Calculated properties

formula  space group  case  functional  remark  result
scandium trialuminide (Al₃Sc)  Pm3̄m  L1_2, strain applied along the (110) plane normal, no lateral relaxation  r2SCAN  past the first instability in r2SCAN  lowest phonon frequency at 24% tensile strain (small-supercell wavevectors, translational modes excluded, negative if imaginary) -0.77 THz; lowest phonon frequency at 27% tensile strain (small-supercell wavevectors, translational modes excluded, negative if imaginary) -1.50 THz; lowest phonon frequency at 30% tensile strain (small-supercell wavevectors, translational modes excluded, negative if imaginary) -1.81 THz
indium arsenide (InAs)  F4̄3m  under [211] uniaxial tensile stress  r2SCAN  -  lowest phonon frequency at 17.5% tensile strain (small-supercell wavevectors, translational modes excluded, negative if imaginary) 1.04 THz
Ni3Si  Pm-3m  L12 structure, in shear on (111) along [11-2], other stresses relaxed  r2SCAN  -  lowest phonon frequency at 3.5% shear strain (small-supercell wavevectors, translational modes excluded, negative if imaginary) 1.49 THz
tantalum nitride (TaN)  P6̄2m  ε-phase, [0001] tension, all other stress components relaxed  r2SCAN  -  lowest phonon frequency at 17.5% tensile strain (small-supercell wavevectors, translational modes excluded, negative if imaginary) 1.70 THz
cadmium selenide (CdSe)  P6₃mc  wurtzite phase, under uniaxial tensile stress in the [101̄0] direction  r2SCAN  -  lowest phonon frequency at 17.5% tensile strain (small-supercell wavevectors, translational modes excluded, negative if imaginary) 0.82 THz
hafnium disilicide (HfSi₂)  Cmcm  C49, cell axes c < a < b, [001] tensile loading with transverse stresses relaxed to zero  r2SCAN  -  lowest phonon frequency at 10% tensile strain (small-supercell wavevectors, translational modes excluded, negative if imaginary) 1.31 THz